First-principles data

| Crystal | Method | Remark | W_sep [J m-2] |
|---|---|---|---|
| CdCN₂ (112̄0) (R3̄m) covered by CoSi₂ (110) (Fm3̄m) | r2SCAN+rVV10 | this method failed a lab check: work of separation | 1.10 |